## In5AlP4Sb2 [P1, triclinic], ruthenium replacing indium (site 1 of 5), 1 in 20
r2SCAN+D3(BJ)-ATM results
remark: doubtful
substitution energy: 1.10 eV

## Ti3Sn [Pm-3m, cubic], niobium replacing tin, 1 in 8
DFT-HSE06 results
substitution energy: 1.25 eV

## MgCu2SnTe4 [I-42m, tetragonal], indium replacing tin, 1 in 4
r2SCAN+rVV10 results
substitution energy: -0.43 eV

## ZrRh2Cu [P4/mmm, tetragonal], platinum replacing copper, 1 in 8
r2SCAN+D3(BJ) results
substitution energy: -0.79 eV